DFT results

formula  case  functional  remark  result
gaseous GeHCl  name: chlorogermylene  ωB97M-V//ωB97X-D3(BJ)  not checked against measurements  adiabatic ionization energy 9.36 eV; vertical electron affinity 1.06 eV; adiabatic electron affinity 1.25 eV; anion vertical detachment energy 1.37 eV
gaseous Ni(CO)3(OH2)  name: aquatricarbonylnickel  B2GP-PLYP-D3(BJ)//ωB97X-D3(BJ)  not checked against measurements; the double hybrid and the other functionals disagree  adiabatic ionization energy 8.97 eV
gaseous CoH(CO)2  name: dicarbonylhydridocobalt  ωB97M-V//ωB97X-D3(BJ)  not checked against measurements  adiabatic ionization energy 7.42 eV
gaseous ReOCl2  name: dichlorooxorhenium  r²SCAN-D4//ωB97X-D3(BJ)  not checked against measurements; a ground state's spin is unsure  adiabatic ionization energy 8.84 eV